crystal & symmetry & system & method & remark & result \\
\hline
low-density non-crystalline InGaZnO$_{4}$ (mass density 5.53 g/cm³) & - & O atom (bonded to 2 In, 1 Ga and 1 Zn; 3.95 Å from the defect) at an O vacancy with one H 2.5 Å away (charge -1; as H on metal; the missing O was bonded to 4 In; the metals nearest to the vacant site are In at 1.9 Å, In at 2.0 Å, In at 2.5 Å, In at 2.7 Å and Ga at 3.6 Å) & LAK on r2SCAN geometries & such values missed their lab check; a learned potential made the glass; metals trap two of the electrons, and in HSE06 such forms are almost never as stable as charge +1; includes a lasting rearrangement of the glass; the sign means little, as η is near 1 & ¹⁷O quadrupole coupling constant (C_Q) -2.19 MHz \\
α-cristobalite SiO2(101) with 4.9 single silanols per nm² & - & band of the bend of OH bonded to Hf and Si (one mode per cell) at the reacting site after the step Hf-O-H* + SiH3(NiPr2) → Hf-O-SiH3* + HNiPr2 (earlier: HfCl4 binds at O-H and loses Cl as HCl, then H2O replaces the grafted group's Cl with OH, releasing HCl (three times)), 1.6 nm² cell & r2SCAN+rVV10 & not checked against measurements; the product may have lower forms & infrared band strength per cell for out-of-plane polarisation 1.4 km/mol \\
amorphous indium zinc oxide with an atomic In:Zn ratio of 1:1 & - & O atom (neighbours Zn at 1.99 Å (which has 4 O), Zn at 1.99 Å (4 O), In at 2.16 Å (5 O), In at 2.17 Å (6 O)), defect-free, quenched sample 6 & LAK ΔSCF on r2SCAN geometries & not checked against measurements; a learned potential made the glass & O 1s XPS binding energy shift vs. the mean over O atoms in the defect-free film -0.14 eV \\
reaction Ti(CH3)Cl3* → TiCl3* + CH3* on Si-terminated C54-TiSi2(111) precovered with 8.8 CH3 per nm² & - & 1.36 nm² cell & RPBE//rev-vdW-DF2 & the surface itself rearranges; the layer rearranges into a higher form than its reference, and a lower one may exist; may include a further rebuilding of the surface; only an estimate, as no saddle converged & E$_{a}$,app (from the gas-phase reactant) 3.62 eV \\
H loss from adsorbed CH$_{2}$CHCH$_{2}$ to give CH$_{2}$CHCH* and H* on the Al/Rh termination of RhAl(110) after preadsorption of 5.9 AlCl/nm² & - & 1.01 nm² cell & harmonic transition-state theory on RPBE//rev-vdW-DF2 & an adsorbed state may be short-lived; a lower path, on which other bonds change too, may exist; only an estimate, as no saddle converged & log10 of the rate constant of the forward reaction in s⁻¹ at 200 °C -0.3; log10 of the rate constant of the forward reaction in s⁻¹ at 300 °C 2.1; log10 of the rate constant of the forward reaction in s⁻¹ at 400 °C 3.6; base-10 logarithm of the per-site reverse rate constant in s⁻¹ at 300 °C and unit coverages 13.1 \\
reaction Si$_{3}$H$_{8}$* → SiH$_{3}$SiH$_{2}$* + SiH$_{3}$* on Si-terminated CoSi$_{2}$(111) whose surface already holds 6.3 CH$_{2}$CHCH$_{2}$ per nm² & - & 1.12 nm² cell & RPBE//rev-vdW-DF2 & not checked against measurements; the surface itself rearranges; the layer rearranges into a higher form than its reference, and a lower one may exist; the search may have missed a lower arrangement of the layer & energy of reaction with all species adsorbed separately 2.35 eV \\
gas-phase dissociation NbCl5(NCMe)⁺ → NbCl4(NCMe)⁺ + Cl & - & NCMe: acetonitrile & ωB97M-V//ωB97X-D3(BJ) & not checked against measurements & energy change on dissociation at 0 K 0.58 eV \\
exchange reaction RhCl3(g) + SiH(CH3)3(g) → RhHCl2(g) + SiCl(CH3)3(g) & - & - & PW6B95-D3(BJ)//ωB97X-D3(BJ) & not checked against measurements; a ground state's spin is unsure & enthalpy of the singlet transition state relative to the separated reactants at 298 K -126.9 kJ/mol \\
gas-phase dissociative electron attachment e⁻ + VH(OEt)3 → VH(OEt)2 + OEt⁻ & - & - & B2GP-PLYP-D3(BJ)//ωB97X-D3(BJ) & not checked against measurements & reaction threshold energy from thermochemistry at 0 K 1.92 eV \\
Mo((CH$_{3}$)$_{3}$CN)2(NH$_{2}$)* → Mo((CH$_{3}$)$_{3}$CN)2* + NH$_{2}$* on Mo/N-terminated β-Mo$_{2}$N(001) & - & - & harmonic transition-state theory on optB88-vdW//rev-vdW-DF2 & the same calculation in rev-vdW-DF2 missed its lab check on barriers; the program warned about an electronic state & log10 of the rate constant of the forward reaction in s⁻¹ at 200 °C 8.4; log10 of the rate constant of the forward reaction in s⁻¹ at 300 °C 9.4; log10 of the rate constant of the forward reaction in s⁻¹ at 400 °C 10.0; base-10 logarithm of the per-site reverse rate constant in s⁻¹ at 300 °C and unit coverages 7.2 \\
amorphous indium gallium oxide with an atomic In:Ga ratio of 1:5 & - & O atom (bonded to 1 In and 2 Ga; 3.79 Å from the defect) at an O vacancy (charge 0; the missing O was bonded to 1 In and 2 Ga; nearest metals Ga at 1.3 Å, Ga at 1.8 Å, In at 2.4 Å, Ga at 3.3 Å and Ga at 3.6 Å) & HSE06 on r2SCAN geometries & such values missed their lab check; a learned potential made the glass & ¹⁷O quadrupole coupling constant (C_Q) 5.88 MHz \\
Nb(CH$_{3}$)$_{3}$Cl$_{2}$* → Nb(CH$_{2}$)(CH$_{3}$)$_{2}$Cl$_{2}$* + H* on I-precovered, Si-terminated NbSi$_{2}$(10$\bar{1}$2) (5.2 I/nm²) & - & 1.53 nm² cell & rev-vdW-DF2 & - & C-H bond length in the transition state (breaking bond) 1.35 angstrom; ν‡ (magnitude of the imaginary frequency, fixed slab) 987 1/cm; net Bader charge of the adsorbate at the transition state -0.55 e; ZPE(TS) − ZPE(reactant state) -0.16 eV \\
Mn at the Σ13 symmetric tilt grain boundary of hcp Ru with boundary plane (31$\bar{4}$0) and tilt axis [0001] & - & one solute atom per 0.83 nm² & r2SCAN & this method missed its lab check & energy change on moving the solute from a substitutional site in bulk Ru to the most stable segregation site -0.53 eV \\
amorphous indium gallium oxide with an atomic In:Ga ratio of 1:2 & - & O atom (neighbours Ga at 1.87 Å (which has 5 O), In at 2.15 Å (6 O), Ga at 2.17 Å (5 O), In at 2.23 Å (5 O); 2.48 Å from the defect) at interstitial H (charge -1; as H on metal; nearest metals In at 1.8 Å, In at 2.0 Å, Ga at 2.7 Å, Ga at 2.9 Å and Ga at 3.0 Å) & LAK on r2SCAN geometries & such values missed their lab check; a learned potential made the glass; usually not the lowest form at this charge & ¹⁷O quadrupole coupling constant (C_Q) -2.38 MHz; η$_{Q}$ 0.44 \\
HfSSe/HfSe$_{2}$ heterobilayer (top/bottom) in AbC/CaB stacking, upper layer Se-Hf-S bottom to top & - & sites lettered from the bottom, anions in capitals, strained to a common lattice & rev-vdW-DF2 & not checked against measurements & electrostatic potential difference (vacuum above minus vacuum below) 47.8 mV \\
amorphous gallium zinc oxide with an atomic Ga:Zn ratio of 5:1 & - & nearest metal to an H on metal at an O vacancy holding two H (charge 0) & HSE06 ΔSCF on r2SCAN geometries & not checked against measurements; a learned potential made the glass; some sites include a lasting rearrangement of the glass & ΔBE(Ga 2p) vs. the defect-free film's Ga mean, avg. of the 6 sites bonded to 4 O + 1 H -0.26 eV \\
monoclinic hafnium(IV) oxide & - & Si at the Hf position next to W at the Hf position, charge -1, spin 1/2, about C1 symmetry, nucleus: W with 7 O at 2.04 to 2.18 Å, part of the defect and with the most spin & PBEsol on HSE06 geometries & may be spin-contaminated & net unpaired spin inside the atomic Voronoi polyhedron 1.337 electrons \\
Al adatom on Ir(110) & - & - & PBEsol & the same calculation in r2SCAN+rVV10 missed its lab check on barriers & ΔE$_{hop}$, easy direction 0.321 eV; hopping barrier in the direction with the second-lowest diffusion barrier 1.369 eV; adatom–substrate atom exchange barrier 1.045 eV \\
Si on Hf's site near the interface of HfO2/SiO2 on Si(001) & - & 4.5 Å into the amorphous HfO2 from interface 3, the second interface of SiO2 with HfO2, at a site bonded to 7 O & HSE06 & one site in one model & total spin magnetisation in charge state 0 0.00 Bohr magnetons; distance from the Si atom to its nearest bonded neighbor, O, in the 0 charge state 1.589 angstrom; IAO-based partial atomic charge on Si at total charge 0 1.71 e \\
gaseous BH(iPr)2 & - & name: diisopropylborane & ωB97M-V//ωB97X-D3(BJ) & - & C 2p contribution to the hole orbital after ionisation without geometry relaxation 62 %; B 2p contribution to the hole orbital after ionisation without geometry relaxation 20 %; H 1s contribution to the hole orbital after ionisation without geometry relaxation 14 %; hole-orbital RMS radius (vertical ionisation) 2.1 angstrom \\
Zr(CH2)(CH3)Cp2 adsorbed on Al-terminated D023-ZrAl3(110) & - & - & optB88-vdW//rev-vdW-DF2 & the same calculation in rev-vdW-DF2 missed its lab check & formation energy w.r.t. Zr(s) + CH$_{4}$(g) + H$_{2}$(g) 9.41 eV \\
zinc blende aluminium antimonide & - & Ar interstitial & DD-RSH-CAM & a lower state may be missing; this method missed its lab check & single stable charge state of the dopant 0.00 e \\
Ta$_{2}$Si (ditantalum silicide) & I4/mcm, no. 140 & unsupported nanowire of diameter 0.63 nm with its axis along [100], made, 12 atoms per repeat, as Ta8Si4, 300 K, current along the wire & r2SCAN & not checked against measurements; magnetic here, unlike the bulk, perhaps spuriously & G$_{ball}$ 1.27 G₀; Sharvin conductance per unit cross section G$_{Sh}$/A 0.316 ×10¹⁵ S/m²; conductance per unit cross section relative to bulk in the ballistic limit 0.768; relative conductivity σ/σ$_{bulk}$ (constant-τ approximation, same τ for both) 0.785; majority-spin fraction of the ballistic conductance 51 % \\
β-Si3N4 & P63/m & Al on Si's site next to a vacancy of N, on the N site with 3 Si neighbours at a mean 1.74 Å, net spin 1 μB at charge -1 and 0 μB at charge -2 & DD-r2SCAN & the pair isn't bound at some charges & generalised configuration coordinate offset ΔQ between the -1 and -2 charge states 1.53 amu^½ Å; largest shift in atomic position between the relaxed -1 and -2 charge states 0.20 angstrom \\